Formula & Case & Theory & Remark & Result \\
\hline
H_i close to the Ge(001)–Al2O3 boundary & 0.2 Å into the Ge from interface 1, the upper (001) face of Ge against Al2O3, bonded to 1 O at charge +1, bonded to 1 Ge at charge -1 & r²SCAN & one site in one model; one charge is only metastable; not converged with the cell's size; the same calculation in HSE06 missed its lab check & ε(0/-1) − E_VBM, Ge -0.20 eV \\
oxygen vacancy near the GeO2/Ge(111) interface & within a-GeO2, 3.6 Å beyond interface 1, first shell of 2 Ge & HSE06 & one site in one model; one charge is only metastable; this method missed its lab check & ε(0/-1) − E_VBM, Ge 1.59 eV; CTL (0/-1) depth below the Ge CBM -0.93 eV; E_t − E_v (0/-1), a-GeO2 4.99 eV; separation between the amorphous GeO2 conduction-band edge and the 0/-1 trap level, E_C − E_t 0.19 eV; ε(0/-2) − E_VBM, Ge 1.39 eV; CTL (0/-2) depth below the Ge CBM -0.73 eV \\